Simulation summary

Crystal, Symmetry, Case, Theory, Remark, Result, experimental value
PtAgCu2(110), Pmm2, film 4.4 angstroms in thickness, PET-MAD-S 1.6 (machine-learned potential), -, E_surf 1.37 J/m2, -
lanthanum yttrium oxide(10-10), R32, film 6.9 angstroms in thickness, WC, -, E_vac − E_VBM 4.30 eV, -
double perovskite Ba2ZnMoO6(110), -, film 5.8 angstroms in thickness, WC, doubtful: it includes the strain energy of another functional's geometry, E_surf 0.91 J/m2, -
hexagonal gallium phosphide(11-20), -, film 3.8 angstroms in thickness, LDA, -, electron affinity (EA) 4.11 eV, "GaP (cubic, F-43m): electron affinity 4 eV"
wurtzite SiGe(11-20), P63mc, 7.8 Å thick hydrogen-passivated film, HSE06@PBE, -, calculated minimum direct energy gap 2.803 eV, -
AlGa5As4Sb2, P1, -, PBE, -, longitudinal wave speed cL in a polycrystal 4.528 km s⁻¹; aggregate shear-wave velocity VS 2.670 km s⁻¹; elastic Debye temperature θD 298.6 K, -
alpha-SnO, P4/nmm, "sheet, 1 layer", vdW-DF-C09, -, heat of formation -1.27 eV per atom, -
alpha-tungsten monoboride(110), -, film 5.5 angstroms in thickness, PBE, -, electronic DOS in a window of about ±0.4 eV centered on the Fermi energy 0.434 states/eV per atom, -